Simulation summary

DFT-PBEsol run on Mg₂IrZn₂ (C2/c, No. 15) finished: density of states within about 0.2 eV of the Fermi energy = 0.375 states/eV per atom, G_VRH = 40.99 GPa, VRH Young's modulus = 107.4 GPa, Voigt-Reuss-Hill Poisson ratio ν_VRH = 0.310, isotropic aggregate VP = 4.309 km s⁻¹, transverse wave speed cT in a polycrystalline solid = 2.260 km s⁻¹
DFT-PBEsol run on Zr4Cu3 (I4/mmm), (110) surface, 11.4 Å film finished: surface energy γ = 1.8 J/m2
DFT (LDA) run on TiHf2TaSe8 (P2/m) (remark: doubtful: it includes the strain energy of another functional's geometry) finished: E_form = -1.1 eV atom⁻¹
DFT-HSE06 run on YAuO (P4/nmm), Zr substituting for Y, 1 in 8 finished: substitutional energy = 0.9 eV
DFT-r2SCAN run on CaWO₄ (C2/c, No. 15), Ta_W, 1/4 substitution finished: cell spin magnetic moment = 1 μ_B, largest local spin magnetic moment μ_spin = 0.156 μ_B
DFT-HSE06 run on AuAsTe(100) surface (C2/m, No. 12), 11.5 Å thick layer finished: computed energy band gap = 0.0 eV
DFT-HSE06 run on tavorite-type VPO₄F finished: computed energy gap between occupied and unoccupied states = 2.834 eV, largest local spin magnetic moment μ_spin = 0.995 μ_B
SevenNet-l3i5 (machine-learned potential) run on HoB12 (Fm-3m) finished: average volume per atom = 8 Å^3/atom
DFT-HSE06 run on VHf₂NbC₄(010) surface (C2/m, No. 12), 4.7 Å thick layer (remark: doubtful: it includes the strain energy of another functional's geometry) finished: surface energy γ = 3.6 J/m2
TASK run on YSc₂InN₄ (P2/m, No. 10) finished: hole effective mass (harmonic mean over directions) = 0.474 m0
DFT-HSE06 run on Hf3W2Ti3Si8 (Pm), Ni substituting for Si (site 8 of 8), 1 in 16 (remark: doubtful: this method may have relaxed the cell to another structure than the given one) finished: substitutional energy = -0.3 eV
PET-OMAD-S (machine-learned potential) run on Pt (Fm3̄m, No. 225), Sn_Pt, 1/27 substitution finished: substitutional energy = -1.4 eV
DFT-HSE06 run on La₈AgSn₂(100) surface (C2/m, No. 12), 9.4 Å thick layer finished: computed energy band gap = 0.0 eV
DFT-HSE06 run on MgCd₂STe₂(010) surface (Cm, No. 8), 8.8 Å thick layer finished: surface energy γ = 0.3 J/m2
HISS run on Ba₃CaMg(001) surface (Cmcm, No. 63), 9.3 Å thick layer (remark: doubtful: it includes the strain energy of another functional's geometry) finished: surface energy γ = 0.3 J/m2
DFT-r2SCAN run on ZrF4 (P21/c), (001) surface, 15.3 Å film finished: surface energy γ = 0.7 J/m2